Simulation summary

| crystal | system | functional | remark | isotropic hyperfine interaction with the ²⁹Si nucleus [MHz] | axial component b of the ²⁹Si hyperfine tensor (A∥ = a + 2b) [MHz] |
|---|---|---|---|---|---|
| 4H-SiC | antisite silicon on the carbon sublattice neighboring vanadium replacing silicon, 4H polytype, charge -1, spin 1, on the quasi-cubic site of C and the quasi-cubic site of Si, about C3v symmetry, nucleus: Si with 4 C at 1.84 to 1.89 Å, 3.18 Å from the atom with the most spin, mean of 6 alike | PBEsol on HSE06 geometries | the isotropic part lacks core polarization | -9.43 | -0.59 |